{"compound": "hexagonal Mg3In2Cl8", "space_group": "P63mc, hexagonal", "method": "HSE06 hybrid DFT", "E_form [eV atom⁻¹]": -1.6}